{"compound": "CoCuAl2(110) surface", "space_group": "Fm-3m", "system": "6.1-Å-thick slab", "method": "r2SCAN+rVV10", "computed bandgap [eV]": 0.00}
{"compound": "Mg15CuSi8", "space_group": "Cm", "method": "PBEsol+D3(BJ)", "electronic DOS in a window of about ±0.4 eV centered on the Fermi energy [states/eV per atom]": 0.257}
{"compound": "Zr3Ru2NiGa3", "space_group": "P-62m", "system": "(10-10) surface, 6.1 Å film", "method": "DFT (PBEsol)", "work function [eV]": 3.76}
{"compound": "Hf3SnO8", "space_group": "P2", "system": "In-for-Hf substitution (site 1 of 3), 1-in-6 replacement", "method": "DFT (PBEsol)", "total magnetic moment per cell [μ_B]": 1, "largest on-site spin moment [μ_B]": 0.114}
{"compound": "TiNiCuAl(110) surface", "space_group": "F-43m", "system": "6.2-Å-thick slab", "method": "PET-OMat-S (machine-learned potential)", "surface energy γ [J/m2]": 1.83}
{"compound": "Hf4Sb2AsP(11-20) surface", "space_group": "P-3m1", "system": "5.7-Å-thick slab", "method": "HSE06 hybrid DFT", "computed bandgap [eV]": 0.00}
{"compound": "3R-ScCuO2", "system": "Pt-for-Cu substitution, 1-in-7 replacement", "method": "r2SCAN+rVV10", "remark": "doubtful: it includes the strain energy of another functional's geometry", "energy of substitution [eV]": 1.33}
{"compound": "rutile HfO2", "space_group": "P42/mnm", "method": "r2SCAN meta-GGA", "mh* (harmonic average over directions) [m₀]": 1.927}
{"compound": "Hg3ZnTe4", "space_group": "I-42m", "system": "(100) surface, 6.4 Å film", "method": "r2SCAN+D3(BJ)-ATM", "remark": "doubtful: the cells may differ in a second way, such as a distortion that only some of them made, so their differences needn't come from the stated change", "VBM depth below vacuum [eV]": 5.61}
{"compound": "BaAs2P", "space_group": "C2/m", "system": "S substituting for P, 1 in 8", "method": "r2SCAN+SOC", "remark": "doubtful: it includes the strain energy of another functional's geometry", "energy of substitution [eV]": 0.86}
{"compound": "Cd2HgZnTe4", "space_group": "Pmm2", "system": "I-for-Te substitution (next to 2 Cd, 1 Hg and 1 Zn), 1-in-16 replacement", "method": "DFT (PBEsol)", "computed largest energy gap near the Fermi level [eV]": 0.283, "computed gap between the highest occupied and lowest unoccupied levels [eV]": 0.000}
{"compound": "CsRb3Tl2Cl10", "space_group": "Pmm2", "method": "HSE06 hybrid DFT", "remark": "doubtful: the cell and its end members may not have kept one structure", "mixing energy relative to Cs2TlCl5 and Rb2TlCl5 in the I4mm structure [meV/atom]": 0.869}